DFT results

Compound, Symmetry, Case, Theory, avg. distance from Zr to its 14 NNs [Å]
ZrTaMo, Cmmm, 1 + 1 superlattice, DFT (PBE), 3.132